Calculations on the reaction Ru(C6H6)(chd) → Ru(C6H6)* + chd (Ru(C6H6)(chd) = (benzene)(1,3-cyclohexadiene)ruthenium) at a full inhibitor layer of acetic acid (bound by AcOH + OH* → C2H3O2* + H2O; 3.4 per nm²), less one molecule per cell, on a-SiO$_2$ (4.1 OH/nm²) (cell footprint 1.45 nm²) with r²SCAN+rVV10 (remark: not checked against measurements; from a constrained structure, not a true saddle; one patch of a glass that a learned potential made; the constraint may raise the top; the slab has a lower form; the true top may be higher) yield an apparent activation energy relative to the separated reactants of 2.42 eV, an activation barrier from the adsorbed state of 3.17 eV and a ΔE$_{TS}$ = E$_{TS}$(with inhibitor) − E$_{TS}$(without inhibitor), best site on each surface of 1.82 eV.